r2SCAN ΔSCF gives an In atom (with a share of the trapped electrons; neighbours O at 2.08, 2.16, 2.38 and 2.40 Å; nearest metal Ga at 2.76 Å; 1.81 Å from the defect) at an O vacancy (charge 0; the missing O was bonded to 2 In and 2 Ga; nearest metals Ga at 1.7 Å, In at 1.8 Å, In at 2.4 Å, Ga at 2.5 Å and In at 3.3 Å) in low-density amorphous InGaZnO₄ (5.53 g/cm³) (remark: not checked against measurements; a learned potential made the glass) an In 3d core-level binding energy shift relative to the In average in the defect-free film of -0.33 eV.